First-principles data

At the PBEsol+DMFT level, TaWMo<sub>2</sub>N<sub>4</sub> (tantalum tungsten molybdenum nitride) (P-3m1, trigonal) (at 3 GPa) shows a theoretical VBM–CBM gap of 0.00 eV. According to PBEsol+DMFT, Nb<sub>2</sub>MoZn intermetallic (P4/mmm, tetragonal) has a theoretical VBM–CBM gap of 0.00 eV. According to r²SCAN, KNaAsH (P3m1, trigonal) has a theoretical VBM–CBM gap of 1.20 eV. At the HSE level, B2AsSb (R3m) shows a theoretical VBM–CBM gap of 1.32 eV. According to HSE, InGa2AlP4 (P3m1) (on the lattice of InGa2AlAs4) has a theoretical VBM–CBM gap of 1.47 eV. At the HSE level, Gd2Si2O7 (C2/m) (+1.5% biaxial strain in the (100) plane, other dimensions held) shows a theoretical VBM–CBM gap of 6.21 eV. According to LC-ωPBE, Ga<sub>6</sub>P<sub>2</sub>AsSb<sub>3</sub> (P3m1, trigonal) has a theoretical VBM–CBM gap of 4.40 eV. At the GGA-PBEsol level, PNO (Cc, monoclinic) (+1.5% biaxial strain in the (001) plane) shows a theoretical VBM–CBM gap of 4.95 eV.